DFT results

Within PET-OMAD-S (machine-learned potential), orthorhombic In$_{3}$AsP$_{2}$ [No. 36] is found to have a compression modulus of 61 GPa.
trigonal Mg$_{6}$Te$_{5}$Se [No. 157] was studied in PBEsol, where its compression modulus equals 38 GPa.
galena (lead(II) sulfide) was studied in rSCAN, where its compression modulus equals 60 GPa. Experimentally, PbS (Fm-3m) has a bulk modulus of 52.88 GPa (galena, 298 K).
rhombohedral ordered Mg$_{0.5}$Zn$_{0.5}$HfO$_{3}$ [No. 146] was studied in PBE, where its compression modulus equals 170 GPa.
Cs4I3Br [Pm-3m] was studied in PBEsol, where its compression modulus equals 10 GPa.
Within Stillinger-Weber (force field), rhombohedral ordered Cd$_{0.4}$Zn$_{0.6}$Se$_{0.4}$Te$_{0.6}$ [No. 160] is found to have a compression modulus of 55 GPa.
Within PET-MAD-S 1.6 (machine-learned potential), cubic ordered Si$_{0.875}$Ge$_{0.125}$ [No. 215] is found to have a compression modulus of 85 GPa.
Within PET-OMat-S (machine-learned potential), cubic sodium iodide (NaI) [No. 216] is found to have a compression modulus of 11 GPa. Experimentally, NaI (Fm-3m) has a bulk modulus of 14.9 GPa (single crystal, 298 K, from measured single-crystal elastic constants).
tetragonal Al$_{3}$PAs$_{2}$ [No. 119] was studied in PET-OMAD-S (machine-learned potential), where its compression modulus equals 72 GPa.
Au2BrCl [I41md] was studied in r2SCAN, where its compression modulus equals 16 GPa.
Within MACE-MPA-0 (machine-learned potential), monoclinic Ga$_{2}$Al$_{2}$GeO$_{8}$ [No. 12] is found to have a compression modulus of 154 GPa.
Within PET-OMat-S (machine-learned potential), tetragonal Ti$_{2}$SnN$_{3}$Br [No. 123] is found to have a compression modulus of 147 GPa.